DFT results

InAlPAs in P3m1
functional: DFT (PBEsol)
length of lattice vector a: 4.077 Å
unit-cell parameter c: 6.691 Å
crystallographic density Dx: 4.272 g/cm³
average nearest-neighbor distance: 2.436 Å
minimum atomic pair distance r_min: 2.370 Å

(100)-oriented tetragonal In2AlAs3 surface in I-4m2, 8.4-Å-thick slab
functional: DFT-LDA
ionisation energy: 5.2 eV

(11-20)-oriented trigonal InGaNAs surface in P3m1, 5.6-Å-thick slab
functional: DFT (PBEsol)
average nearest-neighbor distance: 2.074 Å
height difference between the highest and lowest nuclei in the film: 4.571 Å
minimum atomic pair distance r_min: 1.846 Å

(11-20)-oriented ilmenite-type MgSnO3 surface in R-3, 10.6-Å-thick slab
functional: DFT (PBEsol)
surface energy: 1.6 J/m²

triclinic NaLi7B4O10 in P1
functional: DFT-LDA
orientationally averaged effective hole mass (harmonic average): 2.801 mₑ

Sb2Te3 in Pnma, sheet, 2 layers
functional: HSE06@PBE
calculated energy band gap: 0.8 eV
measured: Sb2Te3 (phase not stated): band gap = 0.3 eV (approximate value, p-type)

trigonal TaGe2 in P3_212, neutral C_i, 27 atoms per supercell
functional: vdW-DF-cx
density of states N(E) averaged over approximately EF ± 0.4 eV: 0.321 states/eV per atom

CoFe, film, in (010) orientation,, parent-cubic {110} orientation, thickness of about 10 Å, with replacement of the outermost iron by titanium
functional: DFT (PBE)
average nearest-neighbor distance: 2.428 Å
vertical distance between the top and bottom atoms: 8.586 Å
nearest-neighbour distance from a substitution site to the rest of the slab: 2.476 Å

rhombohedral RuCo3Si4 in R3, neutral v_Co, 32 atoms per supercell
functional: DFT (PBEsol)
total magnetization of the cell: 2.116 μB
highest spin moment of any atom: 0.242 μB

ScAlSb2 in R3m, Zr substituting for Sc, 1 in 7
functional: DFT (PBE)
remark: doubtful
total magnetization of the cell: 0.247 μB
highest spin moment of any atom: 0.055 μB

monoclinic ordered Hf0.5Zr0.5O2 in P2_1, neutral v_O (site 3 of 4), 24-atom supercell, elemental reference states
functional: DFT (PBEsol)
energy of formation: 6.5 eV

(11-20)-oriented trigonal ordered Ga0.5Al0.5N surface in P3m1, 6.3-Å-thick slab
functional: DFT-LDA
ionisation energy: 6.2 eV

SiGe in Pmma
functional: r2SCAN meta-GGA
remark: doubtful: it includes the strain energy of another functional's geometry
heat of formation: 0.0 eV atom⁻¹

orthorhombic ordered Zr0.5Ti0.5Si2 in F222, neutral v_Zr, 36 atoms per supercell
functional: optB88-vdW
density of states N(E) averaged over approximately EF ± 0.4 eV: 0.429 states/eV per atom

(110)-oriented tetragonal YScN2 surface in P4/mmm, 11.7-Å-thick slab
functional: r2SCAN meta-GGA
conduction band minimum below the vacuum level: 2.9 eV

Ag5Pb2O6 in P-31m, Au substituting for Ag (3-fold site), 1 in 10
functional: DFT (PBEsol)
length of lattice vector a: 5.911 Å
unit-cell parameter c: 6.436 Å
average distance from the impurity site to the 3 nearest atoms: 2.299 Å
relative change in volume per atom: 0.058 %

tetragonal Cu2ZnPbS4 in I-4
functional: revPBE+D3(BJ)
density of states N(E) averaged over approximately EF ± 0.2 eV: 0.329 states/eV per atom

W2Mo2SSe7 in Pm, P substituting for Se (site 5 of 7), 1 in 14
functional: PBE+D3(BJ)
substitution energy: 1.2 eV

Y2Te2S, atomically thin sheet
functional: HSE06@PBE
conduction band minimum below the vacuum level: 4.6 eV

orthorhombic WVS4 in Amm2, biaxially strained by -3% in the (10-10) plane
functional: HSE06 hybrid DFT
highest spin moment of any atom: 0.933 μB

zinc-blende HgSe in F-43m, (110) surface, 11.1 Å film
functional: HSE06 hybrid DFT
calculated energy band gap: 0.9 eV
measured: bulk HgSe (F-43m): band gap = 0.0 eV (zero-gap material)

(100)-oriented tetragonal KAg2SbTe4 surface in I-42m, 7.3-Å-thick slab
functional: DFT (PBEsol)
ionisation energy: 4.2 eV

(0001)-oriented rhombohedral TaMo4 surface in R-3m, 13.7-Å-thick slab
functional: PET-OMat-S (machine-learned potential)
surface energy: 2.9 J/m²

GaTeCl, Si_Ga in a sheet, 1 in every 12 substituted
functional: HSE06@PBE
remark: doubtful
ionisation energy: 5.4 eV